First-principles data

slab model of the orthorhombic Pca21 HfO₂ (001) surface (free-standing, 12 cation layers), polarization along c, 1 OH⁻ adsorbed on the positive surface and 1 H⁺ on the negative surface per 26 Å² cell / PBEsol on r²SCAN+rVV10 geometries (remark: not checked against measurements; sensitive to the arrangement of H) / vacuum level at the polarization's positive face minus that at its negative face 0.57 eV